Simulation summary

Formula  Symmetry  Theory  Shear modulus [GPa]  E [GPa]
NiRhO3  R3c  r2SCAN  100  263